DFT results

## SiO₂/Si₀.₅Ge₀.₅(001) strained to Si, O atom (bonded to 2 Si at 1.60 to 1.64 Å with an angle of 150°; 3.0 Å from the defect's centre; 4.2 Å into the amorphous SiO2 from the interface) at interstitial H (charge -1; 4.5 Å into the amorphous SiO2 from the interface) in a stack
HSE06 ΔSCF results
remark: atoms' shifts narrowly missed their lab check; one small model of the interface; the alloy is an ordered stand-in
O 1s core-electron binding energy shift (ΔCEBE), zeroed at the interior average of the amorphous SiO₂ film without the defect: -1.10 eV

## amorphous SiO₂ with 1.4 free OH per nm², ligand transfer O* + SF4 → O-SF3* + F*, which hands F to a top Si atom (originally bonded to 4 O), 1.45 nm² surface cell
r²SCAN+rVV10 results
remark: one patch of a glass that a learned potential made; other bonds change too; the site is in a strained three-membered ring; the surface is metastable, as it has a lower form
difference in zero-point vibrational energy between the product and the separated reactants: 0.06 eV

## the gas-phase dissociative electron attachment e⁻ + NbI3 → NbI2⁻ + I
B2GP-PLYP-D3(BJ)//ωB97X-D3(BJ) results
remark: not checked against measurements; includes a large, rough spin-orbit shift
thermochemical threshold at 0 K: 1.20 eV

## RuF₅* → RuF₄* + F* on the Al-terminated RuAl(100) surface
optB88-vdW//rev-vdW-DF2 results
remark: this method puts whole depositions too far uphill
reaction energy for separately adsorbed reactants and products: -1.89 eV

## splitting of an adsorbed C₂H₆ molecule into 2 CH₃ adspecies on Al/Rh-terminated RhAl(110)
harmonic transition-state theory on r²SCAN+rVV10//rev-vdW-DF2 results
remark: the same calculation in rev-vdW-DF2 missed its lab check on barriers
200 °C forward rate constant, log10(k/s⁻¹): -13.4
300 °C forward rate constant, log10(k/s⁻¹): -9.1
400 °C forward rate constant, log10(k/s⁻¹): -6.0
common logarithm of the rate constant of the back reaction in s⁻¹ per site, at 300 °C and unit coverages: -5.4
log10 of the reactive sticking probability at 300 °C: -20.7

## zinc-blende Si₀.₅Ge₀.₅, Mn substituting for Si (Mn_Si), ordered alloy, ground-state structure in each charge state
HSE results
remark: not checked against measurements
ΔE_f (q = 0) at a hydrostatic volume change ΔV/V_0 = -1.5%: 54 meV
ΔE_f (q = 0) at a hydrostatic volume change ΔV/V_0 = +1.5%: -56 meV
change in defect formation energy at -2% biaxial strain in the (001) plane, most favorable orientation, charge state 0: -120 meV
change in defect formation energy at +2% biaxial strain in the (001) plane, most favorable orientation, charge state 0: -193 meV
formation energy at -1% strain under [110] uniaxial stress relative to the unstrained crystal, charge state 0, energetically most favourable orientation: -7 meV
formation energy at +1% strain under [110] uniaxial stress relative to the unstrained crystal, charge state 0, energetically most favourable orientation: -84 meV

## neutral Tc atom interacting with a neutral Hf atom in vacuum, lowest-energy state found, zero impact parameter, as a function of c.m. collision energy
scalar-relativistic MP2 results
remark: not checked against measurements; lacks spin-orbit coupling, which matters here
internuclear separation at closest approach for E = 100 eV: 1.131 Å

## wurtzite ZnO(101̄0) with 8.9 H/nm² adsorbed on the bare surface, 1.34 nm² surface cell
r²SCAN+rVV10 results
vacuum-level shift ΔE_vac from the unmodified surface, with the slab-interior potential as reference: 0.55 eV

## adsorbed Ir monomer at a type-B step (triangular microfacet) on Cu(111)
r²SCAN+rVV10 results
remark: the adatom is metastable, as it's lower once it enters or rearranges the surface
nearest-neighbour distance to Cu at the foot of the step: 2.42 Å
net Bader charge at the bottom of the step: -0.53 e
magnitude of the Hirshfeld spin moment at the step's foot: 0.00 μB

## interstitial H near the interface of amorphous HfO2 on amorphous InGaZn4O7, 3.4 Å into the amorphous InGaZn4O7 from interface 1, bonded to 1 O at charge +1, bonded to 2 Zn at charge -1, Fermi level at the VBM of amorphous InGaZn4O7, against H2 molecules
r²SCAN results
remark: one site in one model; a charge may be bound only by the small cell; not checked against measurements
formation energy (q = 0): 2.19 eV

## bare W(110), (cyclopentadienyl)tris(dimethylamido)hafnium adsorbed on a full inhibitor layer of thiophene (bound by thiophene → C4H4S*; 2.7 per nm²), 1.48 nm² cell
optB88-vdW//r²SCAN+rVV10 results
remark: not checked against measurements
ΔE_ads for the molecularly adsorbed state (negative = stable): -1.14 eV

## gaseous VO2Br, name: bromodioxovanadium
r²SCAN-D4//ωB97X-D3(BJ) results
remark: not checked against measurements
VIE: 10.84 eV
IE_ad: 10.65 eV
vertical EA: 2.55 eV
electron affinity (adiabatic): 2.91 eV

## CH₃C(O)OOH + Si(OH)(GeH₃)(SiH₃)₂ → CH₃COOH + Si(OH)(SiH₃)₂(OGeH₃) (in water), 1 M undissociated species in pure water, implicit solvent only
LC-ωPBE-D3(BJ)/SMD//B3LYP-D4 results
remark: checked against only a few measurements
Δ_rG(25 °C): -442.1 kJ mol⁻¹

## amorphous indium gallium zinc oxide with an atomic ratio of In:Ga:Zn = 10:1:1, O atom (bonded to 4 In; to 3 In without the defect; 2.64 Å from the defect) at an O vacancy holding two H (charge 0; as two H on metals; the missing O was bonded to 4 In; nearest metals In at 2.1 Å, In at 2.2 Å, In at 2.3 Å, In at 2.3 Å and In at 3.4 Å)
r²SCAN results
remark: not checked against measurements; a learned potential made the glass; with the core hole its sign may differ
initial-state O 1s core-level shift (CLS) from the mean O binding energy in the defect-free film: -0.29 eV
initial-state O 1s core-level binding energy shift relative to the same atom in the defect-free structure: -0.14 eV

## Σ57 (445)[1-10] symmetric tilt grain boundary in fcc Rh
r²SCAN results
d_min(Rh-Rh): 2.50 Å

## amorphous indium gallium zinc oxide with an atomic ratio of In:Ga:Zn = 2:1:1, O atom (bonded to 4 In; 2.78 Å from the defect) at interstitial H (charge +1; as a hydroxyl; nearest metals Zn at 2.5 Å, In at 2.7 Å, In at 2.8 Å, In at 3.2 Å and In at 3.2 Å)
HSE06 on r²SCAN geometries results
remark: such values missed their lab check; a learned potential made the glass
¹⁷O NMR quadrupolar coupling parameter C_Q: -2.22 MHz

## Langmuir–Hinshelwood step CH* + O* → C* + OH* on Ni(111)
rev-vdW-DF2 results
d_TS(C-H), breaking bond: 1.40 Å
length of the forming H-O bond in the transition state: 1.28 Å
modulus of the imaginary harmonic frequency of the transition structure on a rigid slab: 1691 cm⁻¹
net Bader charge on the adsorbate in the activated complex: -1.12 e
ΔZPE‡ (forward): -0.14 eV

## diffusion of the Al interstitial or interstitialcy along the Σ5 (310)[001] symmetric tilt grain boundary in diamond-cubic Si, charge state +1
GGA-PBEsol results
remark: not checked against measurements; no finite-size charge correction; not relaxed in its magnetic state
migration activation energy E_a,m parallel to [13̄0]: 0.86 eV
lowest-direction migration energy relative to bulk: -0.70 eV

## reaction C₅F₁₂(g) + e⁻ → CF₃CFCF₂CF₂CF₃⁺(g, rearranged) + F⁻(g) + e⁻, parent molecule: perfluoropentane
ωB97M-V//ωB97X-D3(BJ) results
remark: not checked against measurements
thermochemical threshold at 0 K: 10.75 eV

## vacuum-separated ZrO₂ (001) slab containing 2 cation planes and constructed from the nonpolar orthorhombic structure (space group Pbcn), orientation given in the axes of a 5.0 × 5.6 × 5.2 Å cell, both faces clean
one-shot HSE06 on r²SCAN+rVV10 orbitals and geometries results
remark: not checked against measurements; the Pbcn crystal isn't quite a minimum; the film left that phase as it relaxed, and what it became depends on the search; the k-mesh can miss a band edge
two-surface average ionization energy (IE): 7.90 eV
mean electron affinity of the two faces: 2.18 eV
calculated energy gap (counting any surface states): 5.72 eV

## Si–F bond cleavage in Si(OH)F₂-F by H2O in aqueous solution, +3 explicit H2O, pure H2O, associative
LC-ωPBE-D3(BJ)/SMD//B3LYP-D4 results
remark: this method missed its lab check
Gibbs energy of activation at 25 °C taken as the largest increase from the reactants or any preceding minimum: 31.9 kJ mol⁻¹
log10 of the reaction rate per bond in 1/s from the Eyring equation for pure water at 25 °C: 7.2

## CaCu (P21/m), r2SCAN structure, axes b < a < c
HSE06 + Boltzmann transport with a constant relaxation time results
remark: the same calculation in r2SCAN missed its lab check on Hall coefficients for a constant mean free path; so anisotropic that a polycrystal's value can lie far from the mean
ordinary Hall effect (OHE) coefficient averaged over orientations at 295 K (weak field, negative for electrons): -2.71 ×10⁻¹⁰ m³/C

## conversion of adsorbed Ti(NH₂)Cl₃ to adsorbed Ti(HCl)(NH)Cl₂ on the N/Ti-terminated TiN(100) surface
RPBE//rev-vdW-DF2 results
activation energy from the adsorbed reactant: 2.36 eV

## neutral As atom interacting with a neutral Mo atom in vacuum, lowest-energy state found, zero impact parameter, as a function of c.m. collision energy
scalar-relativistic LDA results
remark: not checked against measurements
internuclear separation at closest approach for E = 1000 eV: 0.620 Å
internuclear separation at closest approach for E = 3000 eV: 0.4459 Å

## gaseous IF3⁺, doublet, cation of: iodine trifluoride
ωB97X-D3(BJ) results
Hirshfeld charge q(I): 1.21 e
least positive Hirshfeld partial charge among the fluorine atoms: -0.09 e
highest Hirshfeld charge on any F atom: -0.03 e
Hirshfeld atomic spin population of iodine: 0.66
lowest Hirshfeld spin population (N_α − N_β) on one F atom: 0.06
max. Hirshfeld spin on any one F atom: 0.14

## gaseous MoHF3
ωB97M(2)//PBE0-D3(BJ) results
relative energy of the broken-symmetry singlet (triplet = 0): 38.3 kJ mol⁻¹

## a-Al₂O₃ (7.2 OH/nm²), MoO2Cl2 adsorbed on a full inhibitor layer of iodoethane (bound by EtI + H* → C2H5* + HI; 4.5 per nm²), less one molecule per cell,, lateral cell area 1.11 nm², under 10 Pa of gas
transition-state theory on HSE06-D3(BJ)//r²SCAN+rVV10 results
remark: not checked against measurements; one patch of a glass that a learned potential made; the slab has a lower form; with estimated vibrations
lg θ_eq for molecular adsorption at 400 °C, with no reactions considered: -4.7

## amorphous indium gallium zinc oxide with an atomic ratio of In:Ga:Zn = 1:3:6, O atom (bonded to 1 In and 2 Zn; 3.65 Å from the defect) at an O vacancy (charge +2; the missing O was bonded to 2 In, 1 Ga and 1 Zn; nearest metals In at 2.0 Å, Zn at 2.2 Å, Ga at 2.3 Å, In at 2.7 Å and Zn at 3.3 Å)
LAK on r²SCAN geometries results
remark: such values missed their lab check; a learned potential made the glass; includes a lasting rearrangement of the glass
¹⁷O NMR quadrupolar coupling parameter C_Q: 4.19 MHz

## bare C54-phase TiSi₂(001), B atom (in B2H6; bonded to 3 H, and to Si and Ti of the surface) of reacted B2H6 (rearranged), 0.64 nm⁻² coverage
RPBE ΔSCF on r²SCAN+rVV10 geometries results
remark: its lab check passed, but had no case like this; the thin slab distorts; the surface is metastable, as it has a lower form; other products may be lower
B 1s binding energy (referenced to the Fermi level, calibrated to one measured line): 189.17 eV

## gas-phase abstraction Ru(dmbd)(CO)3 + OH → Ru(CH3C(CH2)C(CH2)CH2)(CO)3 + H2O, dmbd: 2,3-dimethylbutadiene
ωB97X-D3(BJ) results
reacting C-H bond length in reactant 1: 1.10 Å
Mayer bond order in reactant 1 of the C–H bond involved in the reaction: 0.96
Hirshfeld stockholder charge of the first reactant's ruthenium atom: 0.29 e
Hirshfeld charge of the reaction-site C atom in the first reactant: -0.11 e

## the gas-phase dissociative ionization e⁻ + SiH3(CH2tBu) → SiH3 + CH2tBu⁺ (rearranged) + 2 e⁻
B2GP-PLYP-D3(BJ)//ωB97X-D3(BJ) results
remark: not checked against measurements
thermochemical threshold at 0 K: 10.01 eV

## bare amorphous HfO2, ligand transfer O* + SOCl2 → O-SOCl* + Cl*, which hands Cl to a top Hf atom (originally bonded to 5 O), 1.19 nm² cell
r²SCAN+rVV10 results
remark: not checked against measurements; no saddle was found; one patch of a glass that a learned potential made; the barrier from the intact adsorbed state is unknown
forward activation energy, relative to the initial state (IS): 0.00 eV